According to r²SCAN, PbCl2-type BaI2 has a calculated band gap E_g of 3.84 eV.
According to LDA, ordered In0.5Ga0.5Sb in Cm has an energy per atom referenced to the Cm-ordered phase with 58% unlike pairs of 10.59 meV/atom.
According to LDA, ordered NiSi0.5Ge0.5 in Pmc21 has an electronic density of states near the Fermi level (within about 0.2 eV) of 0.277 states/eV per atom.
According to rev-vdW-DF2, ZnC2S4 in P21/c (-1.5% uniaxial strain along [001]) has a calculated band gap E_g of 0.00 eV.
According to GGA-PBEsol, ordered Ga0.5Al0.5As in Pmc21 has an E_form of -0.36 eV/atom.
According to PBEsol+D3(BJ), Bi5SbSe2Te7 in P3m1 (remark: doubtful: it includes the strain energy of another functional's geometry) has an E_form of -0.22 eV/atom.
At the MACE-MPA-0 (machine-learned potential) level, Ga2AlN3 in P63mc ((10-10)-plane biaxial strain: -3%, cell clamped out of plane) shows an E(ε) − E(0) of 27.02 meV/atom and a mean in-plane stress σ_∥ (positive = tensile) of -13.43 GPa.
At the HSE06@PBE level, NaO4I in I41/a (ε_[110] = -2.4%, uniaxial) shows a calculated minimum direct band gap of 3.990 eV.